Calculated properties

UHf4C5 (space group #166); r²SCAN+rVV10; maximum magnetic moment on an individual atom: 1.08 μB; saturation magnetization: 0.00 T; Fermi-level spin polarization magnitude: 0.00 %; min(E$_{non}$-FM) − E$_{FM}$: -9 meV per magnetic atom
AlNi$_{2}$Ca (space group P6$_{3}$/mmc, No. 194), (0001) surface, ISPIN = 1; r²SCAN; electron work function: 2.11 eV
Al$_{14}$Ca$_{13}$ (space group C2/m, No. 12), (110) surface; r²SCAN; electron work function: 2.83 eV
V$_{2}$Sb (space group I4/mmm, No. 139); r²SCAN; average volume per atom: 18.2 Å³/atom
CaGeN (space group P4/nmm, No. 129); HSE; formation energy per atom: -0.62 eV/atom
Al$_{20}$InGd$_{11}$O$_{48}$ (space group F222, No. 22); r²SCAN; calculated band gap E$_{g}$: 4.74 eV
Fe$_{7}$Mn$_{6}$ (space group R$\bar{3}$m, No. 166); r²SCAN; maximum magnetic moment on an individual atom: 3.80 μB; saturation magnetization: 0.00 T; Fermi-level spin polarization magnitude: 0.00 %
Ba3Bi2(PO4)4 (space group C2/c); HSE; calculated minimum direct band gap: 5.60 eV; calculated energy gap including spin-orbit interaction: 4.83 eV; density: 5.35 g/cc; decomposition energy ΔE$_{d}$ (compound minus competing phases): -13 meV per atom
GaZr7N8 (space group Fm-3m); r²SCAN; shear modulus μ: 129 GPa; elastic modulus: 331 GPa
PbSc$_{3}$C (space group Pm$\bar{3}$m, No. 221); r²SCAN+rVV10; bulk elastic modulus: 106 GPa
GaCdSbS (space group Pca2$_{1}$, No. 29), (010) surface, against: water; r²SCAN+rVV10; semilocal ionisation potential IP = E$_{vac}$ − E$_{V}$: 4.97 eV; electron affinity at the semilocal level: 3.81 eV
InMg$_{2}$SbN$_{4}$ (space group Pmn2$_{1}$, No. 31); G0W0@r²SCAN; one-shot GW band gap: 2.55 eV